Computed values

RbZnInAs₂ (100) surface in C2/m, no. 12, film thickness 20.2 Å; hybrid DFT (HSE06); mean distance to the nearest neighbour 2.775 Å; distance between the film's outermost nuclei 18.62 Å; shortest distance between two atoms 2.557 Å
CdZn₂SeTe₂ (100) surface in I4̄m2, no. 119, film thickness 10.7 Å; hybrid DFT (HSE06); mean distance to the nearest neighbour 2.578 Å; distance between the film's outermost nuclei 9.254 Å; shortest distance between two atoms 2.418 Å
CaY₂Au₃ (110) surface in P4/mmm, no. 123, film thickness 10.1 Å; DFT (r2SCAN); mean distance to the nearest neighbour 2.960 Å; distance between the film's outermost nuclei 7.668 Å; shortest distance between two atoms 2.896 Å
Ti₃MoCu₂ (110) surface in P4/mmm, no. 123, film thickness 4.4 Å; DFT (r2SCAN); mean distance to the nearest neighbour 2.487 Å; distance between the film's outermost nuclei 2.258 Å; shortest distance between two atoms 2.451 Å
Ti₂NbRu₆Al₃ (101̄0) surface in P3̄m1, no. 164, film thickness 11.1 Å; DFT (r2SCAN); mean distance to the nearest neighbour 2.545 Å; distance between the film's outermost nuclei 9.812 Å; shortest distance between two atoms 2.390 Å
Zr₄ZnGa (101) surface in P4/mcc, no. 124, film thickness 6.1 Å; DFT (r2SCAN); mean distance to the nearest neighbour 2.759 Å; distance between the film's outermost nuclei 4.522 Å; shortest distance between two atoms 2.611 Å
La₄HfAs₅ (100) surface in I4, no. 79, film thickness 4.7 Å; DFT (PBEsol); mean distance to the nearest neighbour 2.787 Å; distance between the film's outermost nuclei 4.251 Å; shortest distance between two atoms 2.546 Å
Au8ZnAl2 in P-1, (001) surface, 6.6 Å film; DFT (PBEsol); mean distance to the nearest neighbour 2.557 Å; distance between the film's outermost nuclei 4.535 Å; shortest distance between two atoms 2.506 Å
PtPd₃P (100) surface in C2/m, no. 12, film thickness 10.9 Å; DFT (r2SCAN); mean distance to the nearest neighbour 2.358 Å; distance between the film's outermost nuclei 9.608 Å; shortest distance between two atoms 2.265 Å
GdTlSe₂ (112̄0) surface in R3̄m, no. 166, film thickness 6.2 Å; DFT (PBEsol); mean distance to the nearest neighbour 2.869 Å; distance between the film's outermost nuclei 4.220 Å; shortest distance between two atoms 2.725 Å
Pb₃Sn₂S₃Se₂ (100) surface in I4mm, no. 107, film thickness 8.4 Å; hybrid DFT (HSE06); mean distance to the nearest neighbour 2.717 Å; distance between the film's outermost nuclei 7.667 Å; shortest distance between two atoms 2.598 Å
Na₅InS₄ (001) surface in P2₁/m, no. 11, film thickness 15.6 Å; hybrid DFT (HSE06); mean distance to the nearest neighbour 2.603 Å; distance between the film's outermost nuclei 14.55 Å; shortest distance between two atoms 2.458 Å
Ni₂AuIn (100) surface in I4̄m2, no. 119, film thickness 7.6 Å; DFT (r2SCAN); mean distance to the nearest neighbour 2.597 Å; distance between the film's outermost nuclei 6.147 Å; shortest distance between two atoms 2.541 Å
MnFeNi2 in Pmmm, (110) surface, 6.0 Å film; DFT (PBEsol) (remark: not the ground state); mean distance to the nearest neighbour 2.425 Å; distance between the film's outermost nuclei 4.459 Å; shortest distance between two atoms 2.406 Å
HfTaS₂Se₂ in P2/m, no. 10, free-standing 2D crystal, 2 layers thick; r2SCAN+D3(BJ); mean distance to the nearest neighbour 2.524 Å; height between the outermost atoms 9.392 Å; mean spacing of the layers 6.112 Å
PdAu₂Zn₆ (100) surface in C2/m, no. 12, film thickness 4.2 Å; DFT (r2SCAN); mean distance to the nearest neighbour 2.656 Å; distance between the film's outermost nuclei 2.866 Å; shortest distance between two atoms 2.598 Å
Ca₃Al₂Ge₄ (110) surface in C2/m, no. 12, film thickness 15.4 Å; DFT (r2SCAN); mean distance to the nearest neighbour 2.678 Å; distance between the film's outermost nuclei 14.25 Å; shortest distance between two atoms 2.476 Å
ZnSe (010) surface in Pmmn, no. 59, film thickness 6.1 Å; hybrid DFT (HSE06); mean distance to the nearest neighbour 2.429 Å; distance between the film's outermost nuclei 4.137 Å; shortest distance between two atoms 2.405 Å
TaSnSSe3 in Pm, sheet, 4 layers; r2SCAN+D3(BJ); mean distance to the nearest neighbour 2.563 Å; height between the outermost atoms 21.19 Å; mean spacing of the layers 6.031 Å
PbMn₂O₆ (112̄0) surface in P3̄1m, no. 162, film thickness 9.8 Å; DFT (PBEsol) (remark: not the ground state); mean distance to the nearest neighbour 1.821 Å; distance between the film's outermost nuclei 9.678 Å; shortest distance between two atoms 1.592 Å
ScV2B6 in P6/mmm, (10-10) surface, 4.5 Å film; DFT (r2SCAN); mean distance to the nearest neighbour 1.928 Å; distance between the film's outermost nuclei 3.046 Å; shortest distance between two atoms 1.681 Å
ZnTiO₃ (001) surface in P1̄, no. 2, film thickness 10.0 Å; hybrid DFT (HSE06); mean distance to the nearest neighbour 1.839 Å; distance between the film's outermost nuclei 8.703 Å; shortest distance between two atoms 1.718 Å
Ge₆SnTe₈ in R3̄, no. 148, free-standing 2D crystal, 1L; r2SCAN+rVV10; mean distance to the nearest neighbour 2.715 Å; height between the outermost atoms 3.337 Å; lattice constant a 9.669 Å
Pb₂Cd₂S₃Te (010) surface in Cm, no. 8, film thickness 10.2 Å; DFT (r2SCAN); mean distance to the nearest neighbour 2.610 Å; distance between the film's outermost nuclei 9.580 Å; shortest distance between two atoms 2.470 Å